First-principles data

clean TiN(100), reaction [C4H9O3P]H* + HfCl4 → [C4H9O3P]HfCl3* + HCl at a full inhibitor layer of butylphosphonic acid (bound by BuPO3H2 → PC4H10O3* + ½ H2; 5.6 per nm²), less one molecule per cell,, 1.78 nm² surface unit cell; rev-vdW-DF2//r²SCAN+rVV10 (remark: not checked against measurements); adsorbed-product state energy with respect to the isolated reactants 0.96 eV
4H-SiC(0001) surface with each outermost Si atom capped by a single H, reaction Si-H* + Ru(EtCp)2 → Si-Ru(EtCp)* + EtCpH (Ru(EtCp)2 = bis(ethylcyclopentadienyl)ruthenium), 0.98 nm² surface unit cell; r²SCAN+rVV10 (remark: not checked against measurements; on the hexagonally stacked one of this polytype's two terraces; the gaseous product is hardly bound there); adsorbed-product state energy with respect to the isolated reactants 2.74 eV
surface reaction RuH2(PF3)4(ads) → RuH2(PF3)3(ads) + PF3(ads) on CO-covered Ru(0001) (5.7 CO per nm²), 1.59 nm² surface supercell; optB88-vdW//rev-vdW-DF2 (remark: this method puts whole depositions too far uphill; it may split as it lands); reaction energy at infinite separation of the adsorbed species -1.69 eV
clean Cu(111), reaction TaCl5 → TaCl4* + Cl*, 0.88 nm² surface unit cell; rev-vdW-DF2//r²SCAN+rVV10 (remark: not checked against measurements); reaction energy to the adsorbed products relative to the separated reactants (annealed surface) -1.32 eV
AlCl2I(a) → AlClI(a) + Cl(a) on NiAl(110)-Al/Ni; RPBE//rev-vdW-DF2 (remark: this method puts whole depositions too far uphill; a pose with a barely broken bond is lower); reaction energy at infinite separation of the adsorbed species 0.29 eV
amorphous SiO2 with 4.1 OH per nm², reaction O-H* + CoCp2 → O-Co(C5H5)* + CpH (CoCp2 = bis(cyclopentadienyl)cobalt) at a full inhibitor layer of bis(dimethylamino)dimethylsilane (bound by SiMe2(NMe2)2 + H* → SiC4H12N* + C2H7N; 2.1 per nm²), less one molecule per cell,, 1.45 nm² cell; optB88-vdW//r²SCAN+rVV10 (remark: not checked against measurements; one patch of a glass that a learned potential made; the reference layer relaxed to a lower form; the slab has a lower form); adsorbed-product state energy with respect to the isolated reactants -0.67 eV; ΔE_rxn (separated reactants → separated products) 0.45 eV
amorphous Si3N4 with 4.3 NH2 and 4.3 NH per 100 Å² of surface, reaction N-H* + MoCl5 → N-MoCl4* + HCl at a full inhibitor layer of butanoic acid (bound by nPrCOOH + NH2* → C4H7O2* + NH3; 4.3 per nm²), 1.16 nm² surface unit cell; r²SCAN+rVV10 (remark: not checked against measurements; its edge-sharing tetrahedra may be unusually reactive; one patch of a glass that a learned potential made; the separated products may be too high; the slab has a lower form); ΔE_rxn (separated reactants → separated products) -0.11 eV
the reaction SiBr2I* → SiBr2* + I* on Si-terminated tetragonal WSi2(112); RPBE//rev-vdW-DF2 (remark: not checked against measurements); reaction energy at infinite separation of the adsorbed species -0.37 eV
the reaction acac* → CH3C(O)CHC(CH2)O* + H* on Ni/Si-terminated NiSi(010) (axes b < a < c), acac: acetylacetonate; r²SCAN+rVV10//rev-vdW-DF2 (remark: not checked against measurements); reaction energy at infinite separation of the adsorbed species -0.13 eV
otherwise bare InP(001)-(2×4) with surface heterodimers, reaction H* + H* → H2(g) (recombinative desorption) at the two atoms of one dimer (In-H and P-H), surface cell area 2.77 nm²; r²SCAN+rVV10 (remark: not checked against measurements); net reaction energy to the desorbed, separated products 0.35 eV; reaction energy to the adsorbed products, before desorption 0.30 eV; E_des of the gaseous product 0.06 eV
fluorinated α-Al2O3(0001), with 15.3 F per nm², ligand transfer F* + BCl3 → Cl* + BFCl2, which hands Cl to a top Al atom (originally bonded to 3 O and 3 F), 1.37 nm² cell; rev-vdW-DF2//r²SCAN+rVV10 (remark: not checked against measurements; a surface atom is also pulled from its site); E(adsorbed products) − E(separated reactants) 1.60 eV
reaction Al(iPr-amd)Cl2* → Al(iPr-amd)Cl* + Cl* on Al-terminated θ-CuAl2(001), iPr-amd: N,N'-diisopropylacetamidinate; rev-vdW-DF2 (remark: this method puts whole depositions too far uphill); reaction energy at infinite separation of the adsorbed species -0.19 eV
O3(ads) → O2(ads) + O(ads) on the Rh(211) surface; r²SCAN+rVV10//rev-vdW-DF2 (remark: not checked against measurements; the slab's lower magnetic state isn't used); reaction energy at infinite separation of the adsorbed species -2.96 eV
adsorbate-free Si(100) with p(2×2) dimer buckling, reaction Si2H6 → SiH3* + SiH3*, 1.18 nm² surface unit cell; optB88-vdW//r²SCAN+rVV10 (remark: not checked against measurements); adsorbed-product state energy with respect to the isolated reactants -2.48 eV
loss of one F atom from adsorbed SiF4 to the Mo(110) surface, leaving SiF3* and F*, at a silicon precoverage of 14.3 atoms per nm², 1.12 nm² surface supercell; r²SCAN+rVV10//rev-vdW-DF2 (remark: not checked against measurements); reaction energy at infinite separation of the adsorbed species -0.35 eV
reaction TiCpCl2* + AlH(CH3)2Cl* → Ti(CH3)CpCl2* + AlH(CH3)Cl* on Al-terminated Al3Ti(110); r²SCAN+rVV10//rev-vdW-DF2 (remark: this method puts whole depositions too far uphill; may include the slab's own magnetism); reaction energy at infinite separation of the adsorbed species 0.83 eV
W(110) with 3.5×10¹⁴ F/cm² on its terrace, etch step *WO + *F → WOF(g) (the W is an adatom, and takes F from the terrace), surface unit cell of 1.13 nm²; r²SCAN+rVV10 (remark: not checked against measurements; the open-shell product is less sure); energy change of reaction through to fully separated products 5.64 eV; desorption energy (E_des) of the gas-phase product 6.46 eV
(2×1)-reconstructed Si0.5Ge0.5(100) with each dimer atom capped by one H, reaction Si-H* + BuSH → Si-SBu* + H2 (BuSH = butanethiol), 1.22 nm² surface unit cell; ωB97M-V//r²SCAN+rVV10 (remark: not checked against measurements; one random arrangement of the alloy); adsorbed-product state energy with respect to the isolated reactants -0.84 eV; ΔE_rxn (separated reactants → separated products) -0.78 eV; product desorption energy 0.06 eV
elementary step CHNH2* → NH2* + CH* on Al3Sc(111) with mixed Al/Sc termination; rev-vdW-DF2 (remark: not checked against measurements); reaction energy at infinite separation of the adsorbed species -0.40 eV
Ge(001)-2×1:H (otherwise fully H-covered) at +1.5% in-plane strain, reaction Cl* + H* → HCl(g) (recombinative desorption) at neighbouring atoms of two dimers in one row (Ge-Cl and Ge-H), surface cell area 2.64 nm²; HSE06-D3(BJ)//r²SCAN+rVV10 (remark: not checked against measurements); net reaction energy to the desorbed, separated products 2.35 eV
CH2NH2(ads) → CH2NH(ads) + H(ads) on Si-terminated RhSi(011) (MnP type, axes b < a < c); RPBE//rev-vdW-DF2 (remark: not checked against measurements); reaction energy at infinite separation of the adsorbed species 0.21 eV
CH3NHC(ads) → CH2NHC(ads) + H(ads) on the Ni(111) surface; RPBE//rev-vdW-DF2 (remark: not checked against measurements); reaction energy at infinite separation of the adsorbed species 1.04 eV
Cu2O(100) with 5.6 bridging OH per nm² (a model of copper's native oxide), reaction [C2H3O2]* + MoCl5 → Cl* + [C2H3O2]MoCl4* at a full inhibitor layer of acetic acid (bound by AcOH + OH* → C2H3O2* + H2O; 5.6 per nm²), less one molecule per cell,, 1.43 nm² cell; HSE06-D3(BJ)//r²SCAN+rVV10 (remark: not checked against measurements; in the adsorbed product the ligand only bridges to the surface); adsorbed-product state energy with respect to the isolated reactants -1.83 eV
otherwise hydrogen-terminated silicon (001)-(2×1) with one antimony atom just below the adsorption site, reaction Cl* + H* → HCl(g) (recombinative desorption) at the two atoms of one dimer (Si-Cl and Si-H), surface cell area 2.36 nm²; HSE06-D3(BJ)//r²SCAN+rVV10 (remark: not checked against measurements); net reaction energy to the desorbed, separated products 1.92 eV; reaction energy to the adsorbed products, before desorption 1.77 eV; E_des of the gaseous product 0.15 eV
surface reaction SiC(a) → C(a) + Si(a) on the Ir(211) facet; RPBE//rev-vdW-DF2 (remark: not checked against measurements); reaction energy at infinite separation of the adsorbed species -0.89 eV
bromine transfer from adsorbed Ta(NH3)Br4 to the N-terminated ε-TaN(10-11) surface to form adsorbed Ta(NH3)Br3; RPBE//rev-vdW-DF2 (remark: this method puts whole depositions too far uphill); reaction energy at infinite separation of the adsorbed species -1.11 eV
clean Co(0001), reaction [C2H3O2]* + Ru(tmm)(CO)3 → [C2H3O2]Ru(tmm)(CO)2* + CO (Ru(tmm)(CO)3 = tricarbonyl(trimethylenemethane)ruthenium) at a full inhibitor layer of acetic acid (bound by AcOH → C2H3O2* + ½ H2; 6.8 per nm²), 1.47 nm² surface unit cell; optB88-vdW//r²SCAN+rVV10 (remark: not checked against measurements; the separated products may be too high); ΔE_rxn (separated reactants → separated products) 0.82 eV
hydroxylated m-ZrO2(-111) with 4.5 bridging OH/nm², reaction butanal → C4H7O* + H* (as an enolate), 1.33 nm² surface unit cell; optB88-vdW//r²SCAN+rVV10 (remark: not checked against measurements); adsorbed-product state energy with respect to the isolated reactants -0.92 eV
CH3NCCH(a) → CH3N(a) + CHC(a) at the Al-terminated RuAl(100) surface; rev-vdW-DF2 (remark: not checked against measurements); reaction energy at infinite separation of the adsorbed species 0.67 eV
Pt(111) with 3.7×10¹⁴ Cl/cm² on its terrace, etch step *PtCl2 + *Cl → PtCl3(g) (the Pt is an adatom, and takes Cl from the terrace), surface unit cell of 1.07 nm²; r²SCAN+rVV10 (remark: not checked against measurements; its electronic state is in doubt; the open-shell product is less sure); energy change of reaction through to fully separated products 4.13 eV; desorption energy (E_des) of the gas-phase product 4.22 eV; E_des of the product from its lowest-energy adsorbed state found 4.28 eV
H loss from CH3CHCH* to give CH3CCH* and H* on Si-terminated C49-TiSi2(021) (a axis shortest, b axis longest); rev-vdW-DF2 (remark: not checked against measurements); reaction energy at infinite separation of the adsorbed species 0.26 eV
H12Si108 model of a-Si:H with 10% H, reaction Si-H + H2 → Si-H + H2 of one molecule with one Si-H bond, one typical site, bond length 1.5 Å, first shell of attacked Si: H 1.50 Å, Si 2.33 Å, Si 2.35 Å, Si 2.48 Å, first shell of leaving H: 1 Si; PBE0-D3(BJ) on r²SCAN+rVV10 geometries (remark: the same calculation in r2SCAN+rVV10 missed its lab check on reaction energies; a learned potential made the glass; some cells of the glass have a lower form; an exchange, so it measures only a rearrangement of the glass); reaction energy ΔE (from the isolated molecule and bare glass, byproduct released as gas, negative if favorable) 0.00 eV